DFT results

We ran vdW-DF-C09 on PbSi3Sn4 in Cm and found that its formation energy referenced to the Cm phases of SiSn and PbSn is 62.13 meV per atom.